First-principles data

formula; space group; system; functional; remark; isotropic ¹¹⁵In hyperfine coupling a [MHz]; axial ¹¹⁵In hyperfine coupling b (A∥ = a + 2b) [MHz]
zinc-blende InP; F-43m; Ga on P's site, charge +3, spin 1/2, about Cs symmetry, nucleus: In with 4 P at 2.54 to 2.58 Å, 6.51 Å from the atom with the most spin, mean of 2 alike; DD-PBE0 on HSE06 geometries; "this charge is never the stable one; the isotropic part lacks core polarization"; 15.5; 4.38
bixbyite In2O3; Ia-3; Cd on In's site, charge +1, spin 1, on the In site with 6 O at a mean 2.19 Å, about C2 symmetry, nucleus: In with 6 O at 2.13 to 2.22 Å, 4.33 Å from the atom with the most spin, mean of 2 alike; DD-PBE0 on HSE06 geometries; "a lower, rearranged state exists; the isotropic part lacks core polarization"; -24.0; 0.57